At the HSE06 hybrid DFT level, Cd$_{2}$WMoO$_{8}$ [#3] (-2.4% uniaxial strain along [001]) shows a computed smallest direct gap of 4.019 eV.
According to r2SCAN+rVV10, WMo$_{3}$N$_{4}$ [#187] (+3% uniaxial strain along [1-100]) has a density of states within about 0.2 eV of the Fermi level of 0.345 states/eV per atom.